First-principles data

Q: What does r²SCAN+rVV10 give for a short-circuited W(110)/Hf0.5Zr0.5O2(001)/W(110) capacitor with a polar Pca2_1 film (8-cation-plane ordered-alloy film, bcc W electrodes strained to the film's in-plane lattice, abrupt monodomain model, P referenced to cubic fluorite, top electrode's interfacial plane replaced by Ti, polarization directed toward the top interface) (remark: the same calculation in HSE06 missed its lab check; a band edge is near the Fermi level in r2SCAN+rVV10, so carriers may spill into the film; electrons in the film probably pin an interface's barrier)?
A: The electron injection barrier at the electrode from which the polarization points away is 1.36 eV, the φBn at the interface where P points from the film into the electrode is 0.27 eV, the hole injection barrier at the electrode from which the polarization points away is 3.23 eV and the hole injection barrier at the electrode to which the polarization points is 4.31 eV.

Q: What does r²SCAN molecular dynamics give for the recoil ejection of H from the surface of H/Si0.5Ge0.5(100)-(2×1) (1 H per dimer atom) + HF (2.4 nm⁻²) (H atom 1.66 Å below the topmost atom, with 1 H-Ge bond to the surface, 3.349 eV recoil along the outward surface normal, 1.22 nm² cell, 0 K, single trajectory)?
A: The maximum restoring force on the H atom is 2.70 eV/Å, the upward displacement of the H atom at maximum force is 0.53 Å, the trajectory angle to the surface normal upon detachment of the hydrogen is 31 degrees, the in-plane Ek of the H recoil as it escapes the surface is 0.05 eV, the substrate kinetic energy as the hydrogen atom escapes from the surface is 0.02 eV and the Δr_max of the slab atoms as the ejected H comes clear is 0.05 Å.

Task: estimate the DFT (r2SCAN) result for a Zn atom (bonded to 5 O; to 4 O without the defect; 3.92 Å from the defect) at an O vacancy with one H 2.4 Å away (charge -1; as H on metal; the missing O was bonded to 1 In and 3 Zn; the metals nearest to the vacant site are In at 1.7 Å, Zn at 1.8 Å, Zn at 2.0 Å, Zn at 2.3 Å and In at 3.3 Å) in amorphous ternary oxide containing indium and zinc in a mole ratio of 1 to 3 (remark: not checked against measurements; a learned potential made the glass; it may ionize in a larger cell; metals trap two of the electrons, and in HSE06 such forms are almost never as stable as charge +1; without the cell's charged background, about 0.2 eV higher per unit of positive charge; with the core hole its sign may differ).
Answer: initial-state Zn 1s core-level shift (CLS) from the mean Zn binding energy in the defect-free film -0.10 eV and Zn 1s binding energy shift in the initial-state approximation, relative to the same atom without the defect 0.08 eV

Task: estimate the B3LYP-D4/C-PCM result for the Si-O bond cleavage of Si(OH)3-OH by aqueous OH⁻ (2 extra explicit H2O, [etchant] = 1 M, associative pathway) (remark: this method missed its lab check).
Answer: Gibbs free energy increase at 25 °C between the two points that define the ωB97M-V barrier 57.1 kJ mol⁻¹

Q: What does r²SCAN on r²SCAN+rVV10 geometries give for a C atom (bonded to 3 H and N; one of 2 alike) of intact adsorbed HNMe2 on bare (001) surface of monoclinic HfO2 (θ = 0.95 nm⁻²) (remark: the surface is metastable, as it has a lower form)?
A: The ground-state q_Bader(C) is 0.31 e, the Bader charge on core-ionised C, counting the hole's positive charge is -0.78 e, the adsorbate's uptake of Bader electrons in response to core ionisation (overstates the charge transfer) is 0.13 and the spread of the C 1s initial-state shifts across like atoms (highest minus lowest) is 0.18 eV.

Task: estimate the PBEsol ΔSCF on r²SCAN+rVV10 geometries result for a C atom (bonded to 3 H and N; C-N 1.45 Å; one of 4 alike) of intact adsorbed HfCp(NMe2)3 on hydroxyl-covered wurtzite-type ZnO(0001) bearing 5.6 bridge-bonded OH groups per square nanometer (θ = 0.92 nm⁻²) (remark: its lab check passed, but had no case like this; the slab has an unscreened polarization field; partly dissociated, with a bond stretched by over 18%; the slab's own field lowers the top's lines by roughly 0.2 eV against the substrate's; a bond of the surface opens).
Answer: binding energy Eb of the carbon 1s level with respect to the vacuum level of the surface without adsorbates (calibrated to one measured line) 288.00 eV

Q: What does LAK ΔSCF on r²SCAN geometries give for the nearest metal to an H on metal at an O vacancy holding one H (charge +1) in amorphous ternary oxide containing indium and gallium in a mole ratio of 1 to 1 (remark: not checked against measurements; a learned potential made the glass; without the cell's charged background, about 0.2 eV higher per unit of positive charge; some sites aren't minima in HSE06; some sites include a lasting rearrangement of the glass)?
A: The mean In 3d core-level binding-energy shift over 7 In sites (relative to the In mean in the defect-free film) is 0.22 eV, the minimum In 3d core-level shift (CLS) across 7 In sites, referenced to the mean In binding energy in the defect-free film is -0.15 eV, the XPS binding-energy shift of In 3d from the indium average in the defect-free film (highest value among 7 sites where the probed atom is In) is 0.54 eV, the site-averaged indium 3d core-electron binding energy shift (ΔCEBE) for the 3 sites bonded to 4 oxygen and 1 hydrogen atoms, relative to the indium mean in the defect-free film is 0.32 eV and the site-averaged indium 3d core-electron binding energy shift (ΔCEBE) for the 3 sites bonded to 5 oxygen and 1 hydrogen atoms, relative to the indium mean in the defect-free film is 0.08 eV.

Task: estimate the r²SCAN with semicore states result for an O atom (bonded to 4 Zn at 1.88 to 2.08 Å) (the higher in coupling of 2 such) in amorphous ternary oxide containing gallium and zinc in a mole ratio of 1 to 5 (pristine, quenched model 4) (remark: such values missed their lab check; a learned potential made the glass).
Answer: ¹⁷O C_Q 3.98 MHz

Q: What does r²SCAN ΔSCF give for the Zn_Ga–B_Ga complex in GaN (charge -1, atom: Zn with 4 N at 2.01 to 2.08 Å, part of the defect) (remark: such values missed their lab check, which had only other elements)?
A: The Zn 2p core-level binding energy shift relative to substitutional Zn on the Ga site in charge state -1 is 0.15 eV, the initial-state term of ΔEB(Zn 2p) (reference: Zn on the Ga site, defect charge -1) is 0.13 eV and the final-state contribution to the Zn 2p core-level shift relative to Zn on the Ga site in charge state -1 is 0.02 eV.

Q: What does HSE06 on r²SCAN geometries give for a Ga atom (bonded to 4 O; 3.80 Å from the defect) at an O vacancy (charge +2; the missing O was bonded to 1 In, 1 Ga and 1 Zn; nearest metals Zn at 2.2 Å, In at 2.4 Å, Ga at 2.7 Å, Ga at 3.2 Å and Ga at 3.8 Å) in a-InGaZnO (In:Ga:Zn = 1:4:1) (remark: such values missed their lab check; a learned potential made the glass)?
A: The ⁷¹Ga quadrupolar coupling constant C_Q is 12.3 MHz.

Task: estimate the ωB97M-V/SMD//B3LYP-D4 with no outer waters result for [Cr(C2O4)(OH)(H2O)3] in water (octahedral, quartet, ligand bound by 2 carboxyl O; ligand, in any protonation state: oxalate).
Answer: Wiberg bond order of the Cr–O(carboxyl) bond 0.43, Wiberg bond order of the Cr–hydroxide bond 0.66, lowest Wiberg index between chromium and an aqua ligand 0.24 and maximum Cr–OH₂ Wiberg bond index 0.28

Q: What does r²SCAN on r²SCAN+rVV10 geometries give for a surface Zr atom (bonded to 6 O, and to S of the adsorbate; 1.1 Å below the adsorbate-free surface's top heavy atom) beside intact adsorbed BuSH on bare (-111) surface of monoclinic ZrO2 (θ = 0.75 nm⁻²) (remark: at best metastable, as a reacted form is lower)?
A: The ground-state q_Bader(Zr) is 2.62 e and the Bader charge on core-ionised Zr, counting the hole's positive charge is 2.63 e.

Q: What does binary-encounter-Bethe (BEB) theory on G0W0 levels//ωB97X-D3(BJ) give for gaseous WCl3(OH) (name: trichloro(hydroxo)tungsten) (remark: not checked against measurements)?
A: The total cross section for ionization by electron impact at 10 eV is 0.301 Å², the total cross section for ionization by electron impact at 12 eV is 0.655 Å², the total cross section for ionization by electron impact at 15 eV is 2.73 Å², the total cross section for ionization by electron impact at 20 eV is 6.93 Å², the total cross section for ionization by electron impact at 30 eV is 12.4 Å² and the total cross section for ionization by electron impact at 50 eV is 16.6 Å².

Q: What does ωB97M-V//ωB97X-D3(BJ) give for the gas-phase protolysis WCl6 + PH3 → W(PH2)Cl5 + HCl (remark: this method missed its lab check on transition metals' reaction enthalpies)?
A: The enthalpy change of the reaction at 298 K is 50.7 kJ mol⁻¹, the ΔrG(100 °C, 1 bar) is 45.0 kJ mol⁻¹, the ΔrG(200 °C, 1 bar) is 43.2 kJ mol⁻¹, the ΔrG(300 °C, 1 bar) is 41.1 kJ mol⁻¹ and the ΔrG(400 °C, 1 bar) is 39.0 kJ mol⁻¹.

Task: estimate the rev-vdW-DF2 result for the band of the Si-O stretch of OH bonded to Si (mixed with the bend of OH bonded to Si; motion of the slab's own bonds; the lower in wavenumber of 2 such; one mode per cell) at the reacting site after the step O-H* + HfCp2Cl2 → O-Hf(C5H5)2Cl* + HCl on low-cristobalite SiO2(101) (single-silanol coverage: 4.9 nm⁻²) (cell area 1.6 nm²) (remark: not checked against measurements; the product may have lower forms).
Answer: IR intensity per cell with the field normal to the surface 22 km/mol

Task: estimate the hybrid DFT (HSE06) result for the Vac_Ga–Zn_Ga complex in GaAs (overall spin moment 0 μB when the defect charge is -2, 1 μB when it is -3) (remark: the same atoms are lower as another defect; the spin is unsure; a lower electronic state was found; the pair isn't bound at some charges; such energies were too low in their lab check).
Answer: vertical defect-to-conduction-band transition energy, initial charge -3 0.87 eV and vertical emission energy for radiative hole capture at charge state -3 0.48 eV